{"formula": "amorphous ternary oxide containing indium and zinc in a mole ratio of 5 to 1", "case": "O vacancy holding two H (charge +1; as two H on metals; the missing O was bonded to 3 In; nearest metals In at 2.1 Å, In at 2.1 Å, In at 2.2 Å, Zn at 3.3 Å and Zn at 3.4 Å)", "xc": "HSE06 on r²SCAN geometries", "remark": "not checked against measurements; a learned potential made the glass; the structure isn't a minimum in HSE06; this form is never the stable one in HSE06", "square root of the second central moment of the full EPR spectrum due to In, Ga and H hyperfine interactions [mT]": 21.4, "standard deviation of the complete electron paramagnetic resonance line shape from hyperfine coupling to all indium, gallium and hydrogen nuclei but the single largest contributor [mT]": 15.7, "effective fraction of the ~170-atom cell over which the spin is delocalised (participation ratio)": 0.029}
{"formula": "the gas-phase dissociative electron attachment e⁻ + CoMe(CO)4 → Co(CO)4⁻ + CH3", "xc": "r²SCAN-D4//ωB97X-D3(BJ)", "remark": "not checked against measurements; the double hybrid and the other functionals disagree", "thermochemical reaction threshold ΔE(0 K) [eV]": -1.39}